Computed values

ordered Mg0.5Zn0.5Se (No. 156), uniaxial strain ε = -3% along [0001]; GGA-PBEsol; volume per atom: 24 Å³/atom
lanthanum nickel phosphide (La2NiP2) (No. 139), +1.5% isotropic strain within the (100) plane; GGA-PBEsol; volume per atom: 24 Å³/atom
Ca2ZnNi2 (Immm), +0.8% biaxial strain in the (100) plane; HSEsol; volume per atom: 19 Å³/atom
RuCu2 (I4/mmm); r²SCAN; volume per atom: 12 Å³/atom
ordered CaGeTe0.5Se1.5 (No. 6); PET-MAD-S 1.6 (machine-learned potential); volume per atom: 26 Å³/atom
Ru-Au compound RuAu3 (No. 187); SevenNet-0 (machine-learned potential); volume per atom: 17 Å³/atom
ordered Al2Sn0.5Si0.5Se (No. 82); LDA; volume per atom: 24 Å³/atom
Sr2HfSe4 (Pbam); GGA-PBEsol; volume per atom: 27 Å³/atom
Si2CGe (P63mc), -1.5% biaxial strain in the (0001) plane; r2SCAN+D3(BJ); volume per atom: 15 Å³/atom
Nb-W-Au compound NbW2Au3 (No. 123); vdW-DF3-opt2; volume per atom: 17 Å³/atom
ordered In0.5Al0.25Ga0.25Se (No. 1), -0.8% isotropic strain within the (001) plane; r²SCAN; volume per atom: 28 Å³/atom
MgCaO2 (Pmmn); GGA-PBEsol; volume per atom: 12 Å³/atom